Simulation summary

Calculations on C17H17N3 (P-1) with r2SCAN + spin-orbit coupling yield an energy separation of the spin-split valence bands of 0.00 meV, a k-linear spin-splitting coefficient of the valence band of 0.00 eV Å, a spin splitting Δ_CB of 0.00 meV and a spin-splitting coefficient α for conduction electrons of 0.00 eV Å.
With r2SCAN + spin-orbit coupling, we obtain for C6H15SSb (No. 159) an energy separation of the spin-split valence bands of 0.00 meV and a spin splitting Δ_CB of 0.00 meV.
Calculations on CeOsP2 (No. 166) with r2SCAN + spin-orbit coupling yield an energy separation of the spin-split valence bands of 0.00 meV, a k-linear spin-splitting coefficient of the valence band of 0.00 eV Å, a spin splitting Δ_CB of 0.00 meV and a spin-splitting coefficient α for conduction electrons of 0.00 eV Å.
With r2SCAN + spin-orbit coupling, we obtain for Li4(OH)3Cl (P21/m) an energy separation of the spin-split valence bands of 0.00 meV, a k-linear spin-splitting coefficient of the valence band of 0.00 eV Å, a spin splitting Δ_CB of 0.00 meV and a spin-splitting coefficient α for conduction electrons of 0.00 eV Å.
Calculations on Li8PoO6 (No. 148) with r2SCAN + spin-orbit coupling yield an energy separation of the spin-split valence bands of 0.00 meV, a k-linear spin-splitting coefficient of the valence band of 0.00 eV Å, a spin splitting Δ_CB of 0.00 meV and a spin-splitting coefficient α for conduction electrons of 0.00 eV Å.
With r2SCAN + spin-orbit coupling, we obtain for Rb4MgCd3Cl12 (No. 229) an energy separation of the spin-split valence bands of 0.00 meV, a k-linear spin-splitting coefficient of the valence band of 0.00 eV Å, a spin splitting Δ_CB of 0.00 meV and a spin-splitting coefficient α for conduction electrons of 0.00 eV Å.
With r2SCAN + spin-orbit coupling, we obtain for Al2Te2O7 (No. 15) an energy separation of the spin-split valence bands of 0.00 meV, a k-linear spin-splitting coefficient of the valence band of 0.00 eV Å, a spin splitting Δ_CB of 0.00 meV and a spin-splitting coefficient α for conduction electrons of 0.00 eV Å.
Calculations on LiBaCoH6 (No. 149) with r2SCAN + spin-orbit coupling yield an energy separation of the spin-split valence bands of 100 meV, a spin splitting Δ_CB of 9 meV and a spin-splitting coefficient α for conduction electrons of 0.09 eV Å.
With r2SCAN + spin-orbit coupling, we obtain for Bi6O5F8 (P1) an energy separation of the spin-split valence bands of 7 meV, a k-linear spin-splitting coefficient of the valence band of 0.06 eV Å, a spin splitting Δ_CB of 27 meV and a spin-splitting coefficient α for conduction electrons of 0.40 eV Å.
Calculations on Sr2MgH6 (No. 164) with r2SCAN + spin-orbit coupling yield an energy separation of the spin-split valence bands of 0.00 meV, a k-linear spin-splitting coefficient of the valence band of 0.00 eV Å, a spin splitting Δ_CB of 0.00 meV and a spin-splitting coefficient α for conduction electrons of 0.00 eV Å.
Calculations on BaMg2P2 (No. 70) with r2SCAN + spin-orbit coupling yield an energy separation of the spin-split valence bands of 0.00 meV, a k-linear spin-splitting coefficient of the valence band of 0.00 eV Å, a spin splitting Δ_CB of 0.00 meV and a spin-splitting coefficient α for conduction electrons of 0.00 eV Å.
With r2SCAN + spin-orbit coupling, we obtain for monoclinic dimethylarsinic acid (C2H7AsO2) an energy separation of the spin-split valence bands of 0.00 meV, a k-linear spin-splitting coefficient of the valence band of 0.00 eV Å, a spin splitting Δ_CB of 0.00 meV and a spin-splitting coefficient α for conduction electrons of 0.00 eV Å.
Calculations on C6H18I6N2Pb (P21/c) with r2SCAN + spin-orbit coupling yield an energy separation of the spin-split valence bands of 0.00 meV, a k-linear spin-splitting coefficient of the valence band of 0.00 eV Å, a spin splitting Δ_CB of 0.00 meV and a spin-splitting coefficient α for conduction electrons of 0.00 eV Å.
With r2SCAN + spin-orbit coupling, we obtain for RbGaSnF6 (No. 143) an energy separation of the spin-split valence bands of 5 meV, a spin splitting Δ_CB of 5 meV and a spin-splitting coefficient α for conduction electrons of 0.16 eV Å.
Calculations on Ca4As3 (No. 55) with r2SCAN + spin-orbit coupling yield an energy separation of the spin-split valence bands of 0.00 meV, a k-linear spin-splitting coefficient of the valence band of 0.00 eV Å, a spin splitting Δ_CB of 0.00 meV and a spin-splitting coefficient α for conduction electrons of 0.00 eV Å.
With r2SCAN + spin-orbit coupling, we obtain for C17H12FNO3 (No. 4) an energy separation of the spin-split valence bands of 0.00 meV and a spin splitting Δ_CB of 0.00 meV.
Calculations on alumina (Al2O3) (No. 58) with r2SCAN + spin-orbit coupling yield an energy separation of the spin-split valence bands of 0.00 meV, a k-linear spin-splitting coefficient of the valence band of 0.00 eV Å, a spin splitting Δ_CB of 0.00 meV and a spin-splitting coefficient α for conduction electrons of 0.00 eV Å.
Calculations on RbSnSe2S (No. 2) with r2SCAN + spin-orbit coupling yield an energy separation of the spin-split valence bands of 0.00 meV, a k-linear spin-splitting coefficient of the valence band of 0.00 eV Å, a spin splitting Δ_CB of 0.00 meV and a spin-splitting coefficient α for conduction electrons of 0.00 eV Å.
With r2SCAN + spin-orbit coupling, we obtain for Tl2Zr(PO4)2 (No. 147) an energy separation of the spin-split valence bands of 0.00 meV, a k-linear spin-splitting coefficient of the valence band of 0.00 eV Å, a spin splitting Δ_CB of 0.00 meV and a spin-splitting coefficient α for conduction electrons of 0.00 eV Å.
With r2SCAN + spin-orbit coupling, we obtain for Fr2PdC2 (No. 164) an energy separation of the spin-split valence bands of 0.00 meV, a k-linear spin-splitting coefficient of the valence band of 0.00 eV Å, a spin splitting Δ_CB of 0.00 meV and a spin-splitting coefficient α for conduction electrons of 0.00 eV Å.
Calculations on Cu4ZrSe4 (No. 121) with r2SCAN + spin-orbit coupling yield an energy separation of the spin-split valence bands of 0.00 meV and a spin splitting Δ_CB of 0.00 meV.
With r2SCAN + spin-orbit coupling, we obtain for LiSrInAs2 (No. 12) an energy separation of the spin-split valence bands of 0.00 meV, a k-linear spin-splitting coefficient of the valence band of 0.00 eV Å, a spin splitting Δ_CB of 0.00 meV and a spin-splitting coefficient α for conduction electrons of 0.00 eV Å.
With r2SCAN + spin-orbit coupling, we obtain for strontium zinc oxide (SrZnO2) (No. 122) an energy separation of the spin-split valence bands of 0.00 meV and a spin splitting Δ_CB of 0.00 meV.
Calculations on tetragonal zirconium oxysulfide (No. 129) with r2SCAN + spin-orbit coupling yield an energy separation of the spin-split valence bands of 0.00 meV, a k-linear spin-splitting coefficient of the valence band of 0.00 eV Å, a spin splitting Δ_CB of 0.00 meV and a spin-splitting coefficient α for conduction electrons of 0.00 eV Å.
With r2SCAN + spin-orbit coupling, we obtain for C10H16O2 (No. 9) an energy separation of the spin-split valence bands of 2 meV and a spin splitting Δ_CB of 0.00 meV.
With r2SCAN + spin-orbit coupling, we obtain for TlHgAs3S6 (No. 14) an energy separation of the spin-split valence bands of 0.00 meV, a k-linear spin-splitting coefficient of the valence band of 0.00 eV Å, a spin splitting Δ_CB of 0.00 meV and a spin-splitting coefficient α for conduction electrons of 0.00 eV Å.
Calculations on Ca3Y2UAs6 (No. 12) with r2SCAN + spin-orbit coupling yield an energy separation of the spin-split valence bands of 0.00 meV, a k-linear spin-splitting coefficient of the valence band of 0.00 eV Å, a spin splitting Δ_CB of 0.00 meV and a spin-splitting coefficient α for conduction electrons of 0.00 eV Å.
With r2SCAN + spin-orbit coupling, we obtain for HgTcO4Cl (C2/m) an energy separation of the spin-split valence bands of 0.00 meV, a k-linear spin-splitting coefficient of the valence band of 0.00 eV Å, a spin splitting Δ_CB of 0.00 meV and a spin-splitting coefficient α for conduction electrons of 0.00 eV Å.
With r2SCAN + spin-orbit coupling, we obtain for BaPbSiS4 (P21/m) an energy separation of the spin-split valence bands of 0.00 meV, a k-linear spin-splitting coefficient of the valence band of 0.00 eV Å, a spin splitting Δ_CB of 0.00 meV and a spin-splitting coefficient α for conduction electrons of 0.00 eV Å.
With r2SCAN + spin-orbit coupling, we obtain for SiP2Se6 (No. 146) an energy separation of the spin-split valence bands of 42 meV, a spin splitting Δ_CB of 0.00 meV and a spin-splitting coefficient α for conduction electrons of 0.12 eV Å.
Calculations on Cs2RbAg3Bi2 (No. 166) with r2SCAN + spin-orbit coupling yield an energy separation of the spin-split valence bands of 0.00 meV, a k-linear spin-splitting coefficient of the valence band of 0.00 eV Å, a spin splitting Δ_CB of 0.00 meV and a spin-splitting coefficient α for conduction electrons of 0.00 eV Å.
Calculations on Tl2TiO3 (No. 62) with r2SCAN + spin-orbit coupling yield an energy separation of the spin-split valence bands of 0.00 meV, a k-linear spin-splitting coefficient of the valence band of 0.00 eV Å, a spin splitting Δ_CB of 0.00 meV and a spin-splitting coefficient α for conduction electrons of 0.00 eV Å.